Calculated properties

## α-quartz silicon dioxide, Te_O center, charge 0, atom: O with 2 Si at 1.61 to 1.63 Å, 3.5 Å from the defect
HSE06 ΔSCF on r2SCAN geometries results
remark: such values missed their lab check
O 1s core-level binding energy shift from the defect-free crystal: -0.05 eV

## Al2O3/Al0.25Ga0.75N(0001) interface, O atom (bonded to 3 Al at 1.71 to 1.87 Å; 2.7 Å from the defect's centre; 5.2 Å into the amorphous Al2O3 from the interface at the Ga face (0001) of Al0.25Ga0.75N) at an O vacancy (charge +1; spin moment 1 μB; 3.2 Å into the amorphous Al2O3 from the interface at the N face (000-1) of Al0.25Ga0.75N) in a stack
PBEsol ΔSCF on HSE06 geometries results
remark: atoms' shifts narrowly missed their lab check; one small model of the interface; the glass has partly ordered; the mean of any spin-split line
ΔBE(O 1s) vs. the interior mean of defect-free amorphous Al2O3: 0.81 eV

## HfO2/SiO2 gate stack on Si(110), O atom (bonded to 3 Hf at 2.08 to 2.39 Å; 5.2 Å into the amorphous HfO2 from the SiO2/HfO2 interface nearest the channel's upper face) in a stack
PBEsol ΔSCF on HSE06 geometries results
remark: atoms' shifts narrowly missed their lab check; one small model of the interface; includes this model's interface dipole
shift in oxygen 1s binding energy from the average for atoms inside the amorphous SiO2 layer atop the channel: -1.60 eV
O 1s core-level shift in the initial-state approximation, relative to the average for atoms inside the amorphous SiO2 covering the top face of the channel: -0.23 eV
O 1s CLS, final-state part (ref. mean line inside a-SiO2 on top channel face): -1.37 eV

## a-InGaZnO4 (cooling rate 3 K/ps), O atom (of a hydroxyl; neighbours In at 2.22 Å (which has 6 O), In at 2.25 Å (6 O), Zn at 2.32 Å (5 O); H at 0.976 Å; 0.98 Å from the defect) at interstitial H (charge +1; as a hydroxyl; nearest metals Zn at 2.3 Å, In at 2.7 Å, In at 2.7 Å, In at 2.8 Å and Zn at 3.0 Å)
r2SCAN ΔSCF results
remark: a learned potential made the glass; without the cell's charged background, about 0.2 eV higher per unit of positive charge
O 1s core-level binding energy shift relative to the O average in the defect-free film: 1.02 eV

## monoclinic ZrO2(010) sandwiched between TiN(001) electrodes with an excess of 5.5 O atoms/nm², O atom (bonded to 1 H at 0.97 Å, 1 Ti at 2.06 Å and 1 Zr at 2.12 Å; bonded to the added H; 1.9 Å into the monoclinic ZrO2(010) from the electrode's outer plane) at interstitial H (2.0 Å into the monoclinic ZrO2(010) from the electrode's outer plane) in a stack
r2SCAN ΔSCF results
remark: atoms' shifts narrowly missed their lab check; one small model of the interface; the shift's zero is unsure by a few tenths of an eV
O 1s core-level binding-energy shift ΔEB from the mean peak position 3 to 5.5 Å from the metal in monoclinic ZrO2(010) with the defect absent: 1.21 eV

## layer of (001)-oriented m-HfO2 with an amorphous SiO2 underlayer, O atom (bonded to 4 Hf at 2.07 to 2.30 Å; 2.1 Å from the defect's centre; 5.2 Å into the monoclinic HfO2 from the interface) at interstitial H (charge -1; 4.5 Å into the monoclinic HfO2 from the interface) in a stack
PBEsol ΔSCF on HSE06 geometries results
remark: atoms' shifts narrowly missed their lab check; one small model of the interface
O 1s core-level shift relative to the mean binding energy inside the defect-free monoclinic HfO2: -0.24 eV
initial-state component of the O 1s CLS vs. the mean line in the interior of pristine m-HfO2: -0.23 eV
final-state relaxation contribution to the O 1s BE shift relative to the average for atoms inside pristine monoclinic HfO2: -0.01 eV

## cubic indium sesquioxide, C_O–H_i pair, charge +1, atom: O with 1 C at 1.50 Å and 2 In at 2.19 to 2.21 Å, 1.5 Å from the defect
r2SCAN ΔSCF results
remark: such values missed their lab check
O 1s core-level binding energy shift from the defect-free crystal: 1.30 eV
initial-state contribution to the O 1s core-level shift relative to the perfect crystal: 1.12 eV
final-state relaxation contribution to the O 1s BE shift from the perfect-lattice value: 0.18 eV

## amorphous indium gallium zinc oxide with an atomic ratio of In:Ga:Zn = 5:1:3, O atom (neighbours Zn at 1.98 Å (which has 5 O), Zn at 2.06 Å (4 O), In at 2.13 Å (5 O), In at 2.17 Å (6 O)), quenched sample no. 1, free of defects
LAK ΔSCF on r2SCAN geometries results
remark: not checked against measurements; a learned potential made the glass
O 1s core-level binding energy shift relative to the O average in the defect-free film: 0.41 eV

## clean (100)-oriented MgO surface, O atom (bonded to H and O, and to Mg of the surface; donating an H bond to O; one of 2 alike) of intact adsorbed H2O2, coverage = 0.71/nm2
HSE06 ΔSCF on r2SCAN+rVV10 geometries results
remark: not checked against measurements; less sure, as electrons probably drifted into a level that the hole pulls down
O 1s BE shift (ref. O bound to H and O in H2O2 gas): -3.10 eV

## hexagonal lanthanum(III) oxide, Sb_La center, charge +2, on the O site with 4 La at 2.37 to 2.45 Å, atom: O with 1 Sb at 2.07 Å and 4 La at 2.63 to 2.92 Å, 2.1 Å from the defect
PBEsol ΔSCF on r2SCAN geometries results
remark: such values missed their lab check
O 1s core-level shift relative to the same site in the perfect crystal: 0.93 eV
ΔEB(O 1s) relative to the perfect-crystal O site average: 0.68 eV

## amorphous Al2O3/amorphous In3GaZn2O8 heterostructure, O atom (bonded to 2 Al at 1.73 to 1.74 Å with an angle of 138°; 4.9 Å from the defect's centre; 1.8 Å into the amorphous Al2O3 from the interface) at an O vacancy (charge +2; 2.8 Å into the amorphous In3GaZn2O8 from the interface) in a stack
r2SCAN ΔSCF on HSE06 geometries results
remark: atoms' shifts narrowly missed their lab check; one small model of the interface; includes a wider rearrangement of the stack; atoms move off their sites; includes this model's interface dipole
ΔBE(O 1s) vs. the interior mean of defect-free amorphous In3GaZn2O8: 0.53 eV

## α-aluminium oxide (R-3c), P_O center, charge -1, atom: O with 4 Al at 1.79 to 2.16 Å, 2.8 Å from the defect
r2SCAN ΔSCF results
remark: such values missed their lab check
O 1s core-level binding energy shift from the defect-free crystal: -1.13 eV
initial-state contribution to the O 1s core-level shift relative to the perfect crystal: -0.92 eV
final-state relaxation contribution to the O 1s BE shift from the perfect-lattice value: -0.21 eV